DFT results

At the r2SCAN+rVV10 level, acetic acid adsorbed on bare rutile GeO2(110) (coverage 0.93 per nm², intact) (remark: at best metastable, as a reacted form is lower in r2SCAN+rVV10) shows a Bader net charge on the adsorbed molecule or its fragments of 0.10 e and a change in vacuum level on adsorption of -1.10 eV. According to RPBE//r2SCAN+rVV10, the reaction CH3(g) + H* → CH4(g) (abstraction by a radical) at a surface Ge atom on H-terminated Ge(111) (1.25 nm² cell) (remark: r2SCAN+rVV10 missed its lab check on barriers; its electronic state is in doubt; no saddle was found) has an overall energy barrier including desorption (largest rise from any state to a later one) of 0.02 eV. According to DD-PBE0 on HSE06 geometries, Si-site Mn in 3C-SiC (3C polytype, charge +1, spin 1, about Td symmetry, nucleus: Si with 4 C at 1.88 to 1.89 Å, 5.34 Å from the atom with the most spin, mean of 12 alike) (remark: may be spin-contaminated; the isotropic part lacks core polarization) has a ²⁹Si isotropic hf coupling (Axx + Ayy + Azz)/3 of -0.61 MHz and a ²⁹Si anisotropic hyperfine parameter b (with A∥ = a + 2b) of -0.10 MHz. At the r²SCAN level, Mg-doped InAlP2 (P-4m2, 6.25% of Al sites substituted, 6.8×10²⁰ cm⁻³) (ordered alloy, periodic array of neutral dopants, at the undoped r2SCAN lattice, no spin-orbit coupling) (remark: not checked against measurements) shows an energy of the conduction-band valley on the Γ→Z line at 0.21 of its length relative to the CB minimum, undoped host of 0.133 eV, a change upon doping in the energy offset from the CBM of the conduction valley at fractional position 0.21 on the path from Γ to Z of 0.001 eV, a conduction valley energy at R relative to the CB edge, undoped host of 0.264 eV and a doping-induced change in the R conduction-valley energy relative to the CBM of -0.017 eV. According to r2SCAN+rVV10, a short-circuited Ni(111)/wurtzite Al0.86Sc0.14N(0001)/Ni(111) capacitor (8 cation planes thick, ordered alloy with zigzag chains of the rarer cation, fcc Ni strained to fit the film, abrupt single-domain model) (remark: not checked against measurements) has a fraction of the bulk out-of-plane polarization retained at the center of the film of 101 %. According to HSE06 ΔSCF on r2SCAN+rVV10 geometries, a C atom (bonded to 3 H and O; one of 4 alike) of intact adsorbed Ti(OMe)4 on hydroxylated (0001) surface of α-Al2O3 with a bridging OH density of 15.3 nm⁻² (coverage 0.73 per nm²) (remark: its lab check passed, but had no case like this) has a C 1s BE (vs. E_vac of the adsorbate-free surface, one-point calibration to experiment) of 291.07 eV. According to rev-vdW-DF2, Ti on W's site in free-standing monolayer WSe2 (2H) under 2% biaxial tension (remark: not checked against measurements) has a neutral-state formation energy with hcp titanium and body-centred cubic tungsten as the reference phases of -0.86 eV. According to ωB97X-D3(BJ), gaseous TiCl4(PH3)⁻ (doublet, in loosely held pieces, anion of: tetrachloro(phosphine)titanium) has a shortest d(Ti–Cl) of 2.277 Å and a titanium–phosphorus distance of 4.196 Å.